Computed values

r2SCAN meta-GGA predicts that cobalt monoboride (I41/amd) (remark: the magnetic order is undecided) has a largest atomic moment of 0.34 μB, a magnetisation of 0.23 T, a size of the spin polarisation at Fermi level of 26 % and a lead of parallel spins over the best other order of 1.8 meV per magnetic atom.
r2SCAN meta-GGA gives Fe2Na2O9Ru2 (P-3c1) a largest atomic moment of 3.66 μB, a magnetisation of 0.00 T and a lead of parallel spins over the best other order of -333 meV per magnetic atom.
r2SCAN meta-GGA predicts that CoO4Si (I-4) has a largest atomic moment of 3.03 μB, a magnetisation of 0.00 T and a lead of parallel spins over the best other order of -47 meV per magnetic atom.
r²SCAN+rVV10 predicts that NbScSe4 (P3) (remark: the magnetic order is undecided) has a largest atomic moment of 0.55 μB, a magnetisation of 0.07 T and a size of the spin polarisation at Fermi level of 52 %.
r2SCAN meta-GGA predicts that CoGaPd (Pnma) has a largest atomic moment of 1.69 μB, a magnetisation of 0.00 T, a size of the spin polarisation at Fermi level of 0.00 % and a lead of parallel spins over the best other order of -51 meV per magnetic atom.
r²SCAN+U gives KNiAl2(PO4)3·2H2O (C2/c) (remark: the magnetic order is undecided) a largest atomic moment of 1.73 μB, a magnetisation of 0.09 T and a lead of parallel spins over the best other order of 0.0 meV per magnetic atom.
r²SCAN+U gives BCoO6W (P4/nnc) a largest atomic moment of 2.98 μB, a magnetisation of 0.00 T and a lead of parallel spins over the best other order of -79 meV per magnetic atom.
r²SCAN+U gives Ac2Cu2O5 (Pbam) a largest atomic moment of 0.64 μB and a magnetisation of 0.00 T.
r²SCAN+U gives TiNb2O5 (P-1) a largest atomic moment of 0.58 μB, a magnetisation of 0.00 T and a lead of parallel spins over the best other order of -76 meV per magnetic atom.
r²SCAN+U gives Ir2NiO5 (Cmcm) (remark: the magnetic order is undecided) a largest atomic moment of 1.68 μB, a magnetisation of 0.00 T and a lead of parallel spins over the best other order of -1 meV per magnetic atom.
r²SCAN+rVV10 gives BiMnSi2 (P1) a largest atomic moment of 1.52 μB, a magnetisation of 0.01 T and a size of the spin polarisation at Fermi level of 17 %.
r²SCAN+U predicts that FeO3V (Pna21) has a largest atomic moment of 3.83 μB, a magnetisation of 0.00 T and a lead of parallel spins over the best other order of -155 meV per magnetic atom. As measured, FeO3V (phase not stated) has a saturation moment per atom of 0.03 μB (4.2 K, at 11 kG, weak net moment, vibrating coil magnetometer).
r2SCAN meta-GGA predicts that Mn2Pd (Immm) has a largest atomic moment of 3.96 μB, a magnetisation of 0.00 T, a size of the spin polarisation at Fermi level of 0.00 % and a lead of parallel spins over the best other order of -283.9 meV per magnetic atom.
r2SCAN meta-GGA predicts that GeMn3Ti2 (P63/mmc) (remark: the magnetic order is undecided) has a largest atomic moment of 2.62 μB, a magnetisation of 0.14 T and a size of the spin polarisation at Fermi level of 29 %.
r2SCAN meta-GGA gives Bi6TcO12 (P-1) a largest atomic moment of 0.49 μB, a magnetisation of 0.00 T and a lead of parallel spins over the best other order of -15.9 meV per magnetic atom.
r2SCAN meta-GGA gives CaIrLa2O6 (P-1) a largest atomic moment of 0.45 μB, a magnetisation of 0.00 T and a lead of parallel spins over the best other order of -6 meV per magnetic atom.
r2SCAN meta-GGA predicts that KTlHfTiTe4 (P2/m) has a largest atomic moment of 1.36 μB, a magnetisation of 0.00 T, a size of the spin polarisation at Fermi level of 5 % and a lead of parallel spins over the best other order of -5 meV per magnetic atom.
r²SCAN+rVV10 gives AgTaSb2Te6 (P-1) a largest atomic moment of 0.31 μB, a magnetisation of 0.00 T and a size of the spin polarisation at Fermi level of 0.00 %.
r²SCAN+U predicts that CrF5Na3 (Cm) has a largest atomic moment of 3.12 μB, a magnetisation of 0.00 T and a lead of parallel spins over the best other order of -15 meV per magnetic atom.
r2SCAN meta-GGA predicts that Ca2Fe2TaN5 (C2) has a largest atomic moment of 3.16 μB, a magnetisation of 0.00 T and a lead of parallel spins over the best other order of -396 meV per magnetic atom.
r2SCAN meta-GGA predicts that CoIn2Nd (Pmma) (remark: 4f moments left out; the magnetic order is undecided) has a largest atomic moment of 1.98 μB, a magnetisation of 0.24 T, a size of the spin polarisation at Fermi level of 9 % and a lead of parallel spins over the best other order of 0.0 meV per magnetic atom.
r2SCAN meta-GGA predicts that FeMg2W (P4/nmm) has a largest atomic moment of 2.86 μB, a magnetisation of 0.00 T, a size of the spin polarisation at Fermi level of 0.00 % and a lead of parallel spins over the best other order of -14 meV per magnetic atom.
r²SCAN+rVV10 gives Bi2CuInO6 (P21/c) a largest atomic moment of 0.96 μB, a magnetisation of 0.00 T and a lead of parallel spins over the best other order of -11 meV per magnetic atom.
r2SCAN meta-GGA predicts that O5Rh2Zn (Cc) (remark: the magnetic order is undecided) has a largest atomic moment of 0.48 μB, a magnetisation of 0.28 T, a size of the spin polarisation at Fermi level of 74 % and a lead of parallel spins over the best other order of 1 meV per magnetic atom.